HSE06+D3(BJ) predicts that C6H6INO (P2_1, No. 4) has a computed smallest direct gap of 4.620 eV, a hole mass (harmonic mean over directions) of 1.812 m_e, a shear modulus (Hill average) of 5.49 GPa, a Young's modulus (Hill average) of 14.26 GPa and a Poisson's ratio (Hill average) of 0.298. HSE06 gives BSb (P4_2/mnm, No. 136) (shear strain of +3.6% between the [110] and [001] directions) a computed band gap of 1.06 eV. PBEsol gives the Nb-Cu compound NbCu7 (Fm-3m, No. 225) an elastic constant C44 of 87.40 GPa, a largest spin moment on one atom of 0.832 μB, a Poisson's ratio (Hill average) of 0.338, a longitudinal speed of sound in a polycrystal of 5.143 km/s, a transverse speed of sound in a polycrystal of 2.546 km/s and an elastic Debye temperature of 367.4 K. PET-OMat-S (machine-learned potential) gives Mg2Cd5Se2Te5 (R3m, No. 160) a lowest optical phonon at the zone centre (negative if imaginary) of 17.82 cm⁻¹. r2SCAN gives the Ti-Co-Ir-Al compound TiCoIrAl (P4_222, No. 93) a volume of 13.5 Å³/atom. PET-MAD-S 1.6 (machine-learned potential) predicts that the Ta-Mo-Ir compound Ta4Mo3Ir (Pmmm, No. 47) (+1.6% equibiaxial strain in (001)) has an energy relative to the unstrained cell of 8.415 meV/atom and a mean in-plane stress, positive in tension of 4.941 GPa. HSE06+D3(BJ) predicts that C14H4O12 (P-1, No. 2) has an electron effective mass of 4.49 m_e. rev-vdW-DF2 gives the hafnium tin telluride HfSn2Te6 (C2/m, No. 12) (ε = -1.5% along [001], all other strain components zero) (remark: doubtful) a density of states within about 0.2 eV of the Fermi level of 0.639 states/eV per atom. HSE06 gives Ag2HfSO6 (Fm-3m) (at 5 GPa) a computed smallest direct gap of 4.500 eV and a hole mass (harmonic mean over directions) of 2.448 m_e. r2SCAN predicts that Ga2Al6N6AsP (Cm) (+3% uniaxial strain along [100], other dimensions held) has a mean distance to the nearest neighbour of 1.979 Å, a shortest distance from P to its first shell of neighbours of 2.240 Å and a longest distance from P to its first shell of neighbours of 2.313 Å. r2SCAN predicts that the scandium bismuth antimonide Sc2BiSb (P-6m2, No. 187) has a computed band gap of 0.00 eV. LDA predicts that BaSrCaRuO6 (F-43m, No. 216) (remark: not the ground state) has a magnetic moment of 0.12 μB/atom. vdW-DF-cx gives C12H4N2Te2 (P-1, No. 2) an electron effective mass of 2.37 m_e. PBEsol predicts that Cd2SnZn2Te5 (Cm) (Cm order with 53% unlike pairs) has a formation energy of -0.27 eV/atom. r²SCAN+D3(BJ) gives the niobium selenide NbSe2 (C2/m, No. 12) (remark: doubtful: the cell's symmetry or starting geometry may have kept it from a lower structure) a density of states within about 0.4 eV of the Fermi level of 0.529 states/eV per atom. r2SCAN predicts that Na2Li2TiS2O2 (C2/m, No. 12) (pressure: 16 GPa) has a lattice constant a of 10.96 Å, a lattice constant b of 3.123 Å, a lattice constant c of 7.358 Å, a density of 3.274 g/cm³, a mean distance to the nearest neighbour of 2.013 Å and a shortest distance from O to its first shell of neighbours of 1.782 Å. WC gives HfO2 (P42/nmc) (+1.5% shear strain between [001] and [110]) a computed band gap of 4.67 eV. When unstrained HfO2 (phase not stated) is measured, the band gap is 5.8 eV (approximate). HSE06 predicts that ordered Hg0.5Zn0.5S0.25Te0.75 (Pmmm, No. 47) has a density of states within about 0.2 eV of the Fermi level of 0.205 states/eV per atom. LDA gives the Fe-Pd compound FePd2 (Pnma, No. 62) a density of states within about 0.4 eV of the Fermi level of 0.882 states/eV per atom, a spin polarisation near the Fermi level of -58.69 % and a largest spin moment on one atom of 3.126 μB. PBEsol gives the Ir-Pt compound Ir5Pt (P4/mmm, No. 123) a volume of 14.2 Å³/atom. SG4 predicts that Nb5C4N (R-3m, No. 166) (pressure: 10 GPa) has a volume of 10.6 Å³/atom. PET-OMAD-S (machine-learned potential) predicts that the Sr-Rh-Sn-Bi compound SrRh6Sn3Bi (P-6m2, No. 187) has a bulk modulus of 143 GPa. LDA gives Si (Cmcm, No. 63) (remark: doubtful) a density of states within about 0.4 eV of the Fermi level of 0.379 states/eV per atom. HSE03 gives the nickel gallium phosphide Ni5GaP (P4/mmm, No. 123) (-2% equibiaxial strain in (100)) a volume of 11.0 Å³/atom. PET-OMat-S (machine-learned potential) gives ordered Ge0.3Si0.7 (Cm, No. 8) a bulk modulus of 77 GPa. HSEsol gives BiF3 (Cmcm) a computed smallest direct gap of 6.276 eV and a median energy of the optical transitions of 9.484 eV. PBEsol gives ordered ZrSi1.5Ge0.5 (Amm2, No. 38) a volume of 16.7 Å³/atom. GW (G0W0 from r²SCAN) gives a sheet of GeBiSbTe4 a computed band gap of 0.83 eV. rev-vdW-DF2 predicts that the zirconium sulfide ZrS2 (R-3m, No. 166) has a volume of 22.7 Å³/atom. HISS predicts that ordered In0.625Ga0.375As (C2/m, No. 12) (remark: doubtful) has a density of states within about 0.4 eV of the Fermi level of 0.393 states/eV per atom. LDA gives the palladium silver phosphide Pd5AgP (P4/mmm, No. 123) a formation energy of -0.32 eV/atom. r2SCAN predicts that the lanthanum nickel germanide LaNiGe (P6_3/mmc, No. 194) has a density of states within about 0.2 eV of the Fermi level of 1.010 states/eV per atom.